Computed values

beta-Ga2O3 in C2/m, C on O's site next to interstitial Ga, charge +1, on the Ga site with 4 O at 1.84 to 1.87 Å and the O site with 3 Ga at 1.84 to 1.94 Å by DFT-r2SCAN -> net Bader charge of one gallium atom located 1.3 Å from the centre of the defect 1.63 e, net Bader charge of one gallium atom located 1.4 Å from the centre of the defect 1.54 e, mean Bader charge per atom for 3 O atoms lying 2.4 Å from the defect center -1.30 e, mean Bader charge per atom for 2 Ga atoms lying 2.7 Å from the defect center 1.85 e, mean Bader charge per atom for 2 O atoms lying 3.1 Å from the defect center -1.31 e, net Bader charge of one oxygen atom located 3.2 Å from the centre of the defect -1.31 e